Task: estimate the RPBE+D3 result for SnGeSi2O8 [Cmmm] (+1.6% biaxial strain in the (001) plane).
Answer: electron effective mass 0.28 electron masses

Q: What does r²SCAN give for HfN [P63/mmc] (+2.4% uniaxial strain along [0001]) (remark: without LO-TO splitting)?
A: The highest zone-center phonon is 605 cm⁻¹.